First-principles data

Calculations on the gas-phase dissociation GaHEt → GaH + C2H5 with CCSD(T)//ωB97X-D3(BJ) (remark: not checked against measurements) yield a BDE(0 K) of 1.24 eV.